## antipolar orthorhombic (Pbca) HfO2 with Gd on 6.25% of the cation sites and compensating vacancies on 1.56% of the O sites, clamped to the polar phase's (001) plane at +3% biaxial strain, in its own lowest orientation, one quasi-random Hf30Gd2O63 cell
r²SCAN+rVV10 results
effective coordination number around Gd: 6.9
mean bond length of gadolinium atoms: 2.342 Å
effective coordination number around Hf: 6.6
mean bond length of hafnium atoms: 2.147 Å
effective coordination number around O: 3.3
mean bond length of oxygen atoms: 2.151 Å

## gadolinium-doped Hf$_{0.75}$Zr$_{0.25}$O$_2$, antipolar orthorhombic phase (Pbca), 12.5% of cation sites doped, 3.12% of oxygen sites vacant as compensation, stress-free, one quasi-random Hf21Zr7Gd4O62 cell
r²SCAN+rVV10 results
effective coordination number around Gd: 6.7
mean bond length of gadolinium atoms: 2.315 Å
effective coordination number around Hf: 6.6
mean bond length of hafnium atoms: 2.126 Å
effective coordination number around Zr: 6.6
mean bond length of zirconium atoms: 2.146 Å